Calculated properties

With HSE, we obtain for H-decorated O vacancy near the interface of amorphous HfO2 on amorphous In3GaZn2O8 (6.4 Å into the a-In3GaZn2O8 from interface 1) (remark: one site in one model; shallow levels aren't counted; the passivant doesn't stay bonded at the defect; a nearby site is lower; a lower state of another sort isn't counted) a lowest-formation-energy charge state across the whole amorphous In3GaZn2O8 band gap of 3 e. With r²SCAN, we obtain for interstitial H near the interface of amorphous Al2O3 on amorphous In3GaZn2O8 (5.8 Å into the amorphous Al2O3 from interface 1, bonded to 1 O at charge +1, bonded to 2 Al at charge -1) (remark: one site in one model; shallow levels aren't counted; its depth differs with its charge) a lowest-formation-energy charge state across the whole amorphous In3GaZn2O8 band gap of 1 e.